DFT results

Calculations on a vacant hafnium site (Vac_Hf) in ordered Hf0.5Zr0.5O2 [Pc] (total spin moment of 0 μB in the -2 charge state and 1 μB in the -3 charge state, with a metastable structure in the -3 charge state) with HSE06 (remark: one charge is never the lowest (negative U)) yield a mass-weighted displacement ΔQ between the charge states (-2/-3) of 5.58 amu^½ Å and a largest displacement of an atom between the charge states (-2/-3) of 1.07 Å.
Calculations on silicon substituting for gallium adjacent to the hydrogen interstitial (Si_Ga–H_i) in hexagonal GaN (total magnetic moment 1 μB for q = +1 and 0 μB for q = 0) with HISS (remark: one charge is never the lowest (negative U); the pair isn't bound at some charges) yield a mass-weighted displacement ΔQ between the charge states (+1/0) of 1.94 amu^½ Å and a largest displacement of an atom between the charge states (+1/0) of 0.30 Å.
With r2SCAN, we obtain for substitutional technetium (Tc_Si) in diamond cubic Si [Fd-3m] (total magnetic moment 2 μB for q = +1 and 1 μB for q = 0) (remark: one charge would lose its carrier to a band) a mass-weighted displacement ΔQ between the charge states (+1/0) of 0.64 amu^½ Å and a largest displacement of an atom between the charge states (+1/0) of 0.04 Å.
Calculations on interstitial H near the interface of amorphous La2O3 on amorphous HfO2 (5.2 Å into the amorphous HfO2 from interface 1, bonded to 1 O at charge +1, bonded to 3 Hf at charge -1) with HSE06 (remark: one site in one model; a metastable level; the H stays a proton, with its electrons on the stack's own atoms; this method missed its lab check; includes rebonding) yield a mass-weighted displacement ΔQ between the charge states (0/-1) of 10.8 amu^½ Å.
Calculations on N_O near the Al2O3/Al0.25Ga0.75N(0001) interface (a-Al2O3 on Ga-face Al0.25Ga0.75N(0001), interface 1, 0.7 Å into the a-Al2O3, 2 Al + 1 Ga neighbours) with HSE06 (remark: one site in one model; this method missed its lab check; includes rebonding) yield a mass-weighted displacement ΔQ between the charge states (+1/0) of 5.6 amu^½ Å.
With HSE06, we obtain for V_O near the SiO2/4H-SiC(1-100) interface (layer: amorphous SiO2, distance from interface 1: 0.4 Å, bonded atoms: 2 Si) (remark: one site in one model; this method missed its lab check; includes rebonding) a mass-weighted displacement ΔQ between the charge states (+2/0) of 12.6 amu^½ Å.
With r2SCAN, we obtain for a vacant indium site adjacent to the fluorine interstitial (Vac_In–F_i) in cubic In2O3 (6-fold O-coordinated In site, mean distance 2.19 Å, total magnetic moment 1 μB for q = -1 and 0 μB for q = -2) (remark: one charge is never the lowest (negative U); the same atoms are lower as another defect; it has rearranged away from the named sites) a mass-weighted displacement ΔQ between the charge states (-1/-2) of 13.02 amu^½ Å and a largest displacement of an atom between the charge states (-1/-2) of 2.11 Å.
Calculations on sulfur substituting for oxygen adjacent to zirconium substituting for silicon (S_O–Zr_Si) in α-quartz SiO2 (total spin moment of 0 μB in the +2 charge state and 1 μB in the +1 charge state, with a metastable structure in the +1 charge state) with r2SCAN (remark: it has rearranged away from the named sites) yield a mass-weighted displacement ΔQ between the charge states (+2/+1) of 12.11 amu^½ Å and a largest displacement of an atom between the charge states (+2/+1) of 1.10 Å.
With r2SCAN, we obtain for Ca on Hf's site next to a vacancy of O in monoclinic HfO2 [P21/c] (on the O site with 3 Hf neighbours at a mean 2.08 Å, net spin 0 μB at charge +2 and 1 μB at charge +1, in a metastable form at charge +1) (remark: one charge is never the lowest (negative U)) a mass-weighted displacement ΔQ between the charge states (+2/+1) of 6.39 amu^½ Å and a largest displacement of an atom between the charge states (+2/+1) of 1.24 Å.
With r2SCAN, we obtain for rhenium substituting for aluminum (Re_Al) in corundum (Al2O3) (total magnetic moment 1 μB for q = +3 and 2 μB for q = +2) a mass-weighted displacement ΔQ between the charge states (+3/+2) of 1.09 amu^½ Å and a largest displacement of an atom between the charge states (+3/+2) of 0.13 Å.
Calculations on substitutional gallium (Ga_Si) near the interface in an amorphous SiO2-on-InGaZnO4 stack, both layers amorphous (layer: amorphous SiO2, distance from interface 2: 1.8 Å, bonded atoms: 4 O) with HSE06 (remark: one site in one model; involves a charge at which the stack's own anions bond to each other; not converged with the cell's size; this method missed its lab check; includes rebonding) yield a mass-weighted displacement ΔQ between the charge states (+1/-1) of 14.7 amu^½ Å.
Calculations on substitutional gallium (Ga_Hf) near the interface in an amorphous HfO2-on-InGa3Zn2O8 stack, both layers amorphous (layer: amorphous HfO2, distance from interface 1: 6.1 Å, bonded atoms: 7 O) with HSE06 (remark: one site in one model; a metastable level; includes a wider rearrangement of the stack; involves a charge at which the stack's own anions bond to each other; this method missed its lab check; includes rebonding) yield a mass-weighted displacement ΔQ between the charge states (+1/0) of 9.2 amu^½ Å.